{"compound": "rhombohedral MgFeS₂", "space_group": "R3̄m", "method": "r2SCAN meta-GGA", "formation enthalpy [eV/atom]": -1.00}
{"compound": "orthorhombic Yb₂Al₃Sn₃", "space_group": "Pmmm", "method": "r2SCAN meta-GGA", "formation enthalpy [eV/atom]": -0.36}
{"compound": "monoclinic NaHgAuO₂", "space_group": "Cc", "method": "r2SCAN meta-GGA", "formation enthalpy [eV/atom]": -0.63}
{"compound": "hexagonal lithium arsenide", "space_group": "P6₃/mmc", "method": "r2SCANh", "formation enthalpy [eV/atom]": -0.84, "experimental value": "formation enthalpy -340 kJ/mol"}
{"compound": "K2MnF5", "space_group": "P4/mmm", "method": "r2SCAN+U", "formation enthalpy [eV/atom]": -2.98}
{"compound": "tetragonal SrRhSn", "space_group": "P4/nmm", "method": "r2SCAN meta-GGA", "formation enthalpy [eV/atom]": -0.68}
{"compound": "Ti2SbP", "space_group": "P63/mmc", "method": "r2SCAN meta-GGA", "formation enthalpy [eV/atom]": -1.01}
{"compound": "hexagonal gadolinium chloride", "method": "r2SCAN meta-GGA", "formation enthalpy [eV/atom]": -2.60, "experimental value": "formation enthalpy -245.5 kcal/mol (298 K)"}
{"compound": "triclinic Hf₂GeO₆", "space_group": "P1̄", "method": "DFT (PBE)", "formation enthalpy [eV/atom]": -2.81}
{"compound": "monoclinic MnFeSiN₃", "space_group": "Cc", "method": "r2SCAN meta-GGA", "formation enthalpy [eV/atom]": -0.71}
{"compound": "orthorhombic BiTh₂ON", "space_group": "Cccm", "method": "r2SCANh", "formation enthalpy [eV/atom]": -2.43}
{"compound": "rhombohedral Ba₂CrNbO₆", "space_group": "R3̄m", "method": "r2SCAN meta-GGA", "formation enthalpy [eV/atom]": -3.01}
{"compound": "hexagonal Rb₂NbVBr₆", "space_group": "P6̄m2", "method": "r2SCAN+U+rVV10", "formation enthalpy [eV/atom]": -1.43}
{"compound": "KTcO(PO4)", "space_group": "Fdd2", "method": "r2SCAN meta-GGA", "formation enthalpy [eV/atom]": -2.14}
{"compound": "trigonal Cs₂LiScBr₆", "space_group": "P3̄m1", "method": "r2SCAN+rVV10", "formation enthalpy [eV/atom]": -2.03}
{"compound": "Ti2Pt2BeSi", "space_group": "Pmc21", "system": "no spin", "method": "r2SCAN+rVV10", "formation enthalpy [eV/atom]": -0.93}
{"compound": "tetragonal K₂Ag₄Se₃", "space_group": "P4̄m2", "method": "DFT (PBE)", "formation enthalpy [eV/atom]": -0.45}
{"compound": "monoclinic RbRh₂VSe₆", "space_group": "C2/m", "method": "r2SCAN+rVV10", "formation enthalpy [eV/atom]": -0.73}
{"compound": "Sr2Ge2F", "space_group": "C2/m", "method": "r2SCAN meta-GGA", "formation enthalpy [eV/atom]": -1.72}
{"compound": "Mg5NiZnSi3", "space_group": "P3m1", "system": "no spin", "method": "r2SCAN meta-GGA", "formation enthalpy [eV/atom]": -0.07}
{"compound": "tetragonal VFeCoBe", "space_group": "P4₂/mmc", "method": "r2SCAN meta-GGA", "formation enthalpy [eV/atom]": -0.17}
{"compound": "orthorhombic tantalum dioxychloride", "space_group": "Cmcm", "method": "r2SCAN+rVV10", "formation enthalpy [eV/atom]": -2.67}
{"compound": "tetragonal NaCrOS", "space_group": "I4₁md", "method": "r2SCAN meta-GGA", "formation enthalpy [eV/atom]": -1.58}
{"compound": "rhombohedral EuCdO₂", "space_group": "R3̄m", "method": "r2SCAN meta-GGA", "formation enthalpy [eV/atom]": -2.12}